{"compound": "Ca3Ag2Zn", "space_group": "Cmmm", "system": "neutral Ag vacancy, 24-atom cell", "method": "r²SCAN+D4", "density of states within about 0.4 eV of the Fermi level [states/eV per atom]": 0.689}